a-MoO₃ surface (4.1 OH nm⁻²) representing the native oxide of molybdenum, MoF6 adsorbed, 1.46 nm² cell, gas at 10 Pa by transition-state theory on r2SCAN+rVV10 (remark: not checked against measurements; one patch of a glass that a learned potential made) → log₁₀ of the equilibrium fractional surface coverage of the undissociated molecule at 250 °C, reactions excluded -9.4
CO₂* → CO* + O* on the Al-terminated Al₃Ta(110) surface by harmonic transition-state theory on r2SCAN+rVV10//rev-vdW-DF2 (remark: the same calculation in rev-vdW-DF2 missed its lab check on barriers; the saddle has no imaginary mode on a rigid slab; a lower minimum than the products' lies just after the saddle) → log10 of the reverse rate coefficient in s⁻¹ per surface site at 300 °C, for unit coverages of the reacting species 3.7
the aqueous cleavage of the Si-O bond of Si(OH)2F-OSiH3 (a cluster model of SiO2) by HCl, 3 further explicit waters, etchant at 1 mol/L, its parts already together, a second alternative to the lowest path found, associative path by ωB97M-V/C-PCM//B3LYP-D4 (remark: this method missed its lab check) → maximum Gibbs energy rise from the reactants or any minimum to a later transition state at 25 °C 101.3 kJ/mol
Mo(110) (clean surface), reaction SiH2(NEt2)2 → SiH(NEt2)2* + H* (SiH2(NEt2)2 = bis(diethylamino)silane) at a full inhibitor layer of butanethiol (bound by BuSH → C4H9S* + ½ H2; 5.9 per nm²), 1.54 nm² cell, gas at 10 Pa by transition-state theory on r2SCAN+rVV10 (remark: not checked against measurements; a surface atom is drawn up, over an unknown barrier; from a constrained structure, not a true saddle; with estimated vibrations) → log10 of the attempt frequency for reaction from the adsorbed state in s⁻¹ at 250 °C 11.7, log10 k_fwd (k_fwd in s⁻¹, adsorbed reactant) at 250 °C -50.2
Si(100)-2×1 surface saturated with H–Si–Si–NH₂ dimers, all oriented the same way within a row, surface N atom (bonded to 2 H and Si, and to Zr of the adsorbate; 0.1 Å above the adsorbate-free surface's top heavy atom; one of 2 alike) beside intact adsorbed ZrCl4, coverage 0.85 per nm² by r2SCAN ΔSCF on r2SCAN+rVV10 geometries (remark: its lab check passed, but had no case like this) → N 1s binding energy (referenced to the vacuum level of the adsorbate-free surface, calibrated to one measured line) 403.01 eV
polar dissociation of an isolated SiF(OSiH₃) molecule to Si(OSiH₃)⁺ and F⁻ by electron impact by r2SCAN-D4//ωB97X-D3(BJ) (remark: not checked against measurements) → thermochemical reaction threshold ΔE(0 K) 9.59 eV
O/TiN(111) (1 ML in bulk-continuation N sites, 1/3 of the O present as OH), Zr atom (bonded to 4 Cl, and to O of the surface) of intact adsorbed ZrCl4, coverage 1.08 per nm² by RPBE ΔSCF on r2SCAN+rVV10 geometries (remark: not checked against measurements; an idealized termination; less sure for a transition metal in a compound) → Zr 3d5/2 CLS relative to Zr coordinated to 4 Cl in an isolated ZrCl₄ molecule, with the pre-adsorption surface work function added -4.25 eV
gas-phase reaction Zr(OtBu)4 + HF → ZrF(OtBu)3 + tBuOH by ωB97M(2)//PBE0-D3(BJ) (remark: not checked against measurements) → 298 K reaction enthalpy -40.4 kJ/mol
HCHO* decomposition to HCO* + H* on the Si termination of C49-TiSi₂(021) in the a < c < b cell setting by RPBE//rev-vdW-DF2 (remark: not checked against measurements; the surface itself rearranges) → ΔE_rxn (species adsorbed separately) 0.37 eV
surface reaction cyclo[C(CH₂CH₃)(O)CHCHCHCH](ads) → EtCp(ads) + O(ads) on Rh(111) by optB88-vdW//rev-vdW-DF2 (remark: the same calculation in rev-vdW-DF2 missed its lab check) → barrier height from the adsorbed reactant to the transition state 0.38 eV
I4/mmm Al4Ca(100) with a flat, clean surface, primitive surface cell by r2SCAN → change in the topmost interlayer distance, relative to its unrelaxed value 0.3 %
gas-phase reaction SeH(OH) → SeH + OH by a collision-limit estimate on r2SCAN-D4//PBE0-D3(BJ) (remark: not checked against measurements) → maximum possible log10 k∞ at 200 °C, k∞ in s⁻¹ -10.9, maximum possible log10 k∞ at 300 °C, k∞ in s⁻¹ -6.1, maximum possible log10 k∞ at 400 °C, k∞ in s⁻¹ -2.7
amorphous In-Ga-Zn oxide (In:Ga:Zn = 3:1:1), O atom (bonded to 2 In and 1 Ga at 1.80 to 2.12 Å), defect-free, quenched sample 1 by r2SCAN with semicore states (remark: such values missed their lab check; a learned potential made the glass) → ¹⁷O NMR quadrupolar coupling parameter C_Q 5.31 MHz
CH₃CCH on W(110) by r2SCAN+rVV10//rev-vdW-DF2 (remark: the same calculation in rev-vdW-DF2 missed its lab check on binding energies) → adsorption Gibbs free energy ΔG_ads(T, p) at T = 200 °C and p = 10 Pa, harmonic approximation -3.58 eV, adsorption Gibbs free energy ΔG_ads(T, p) at T = 300 °C and p = 10 Pa, harmonic approximation -3.30 eV, adsorption Gibbs free energy ΔG_ads(T, p) at T = 400 °C and p = 10 Pa, harmonic approximation -3.03 eV
reaction ScCp2* + AlH3Cl* → ScHCp2* + AlH2Cl* on Al/Sc-terminated Al3Sc(111) by r2SCAN+rVV10//rev-vdW-DF2 (remark: the same calculation in rev-vdW-DF2 missed its lab check; only an estimate, as no saddle converged) → transition-state energy relative to the separately adsorbed reactants 0.03 eV
a free-standing (100) film of 6 cation layers cut from monoclinic (P21/c) HfO2, at -1.5% biaxial strain, bare by r2SCAN+rVV10 (remark: not checked against measurements; the k-mesh can miss a band edge) → two-surface average ionization energy (IE) 7.58 eV, electron affinity averaged over both surfaces 3.24 eV, calculated band gap Eg (counting any surface states) 4.3 eV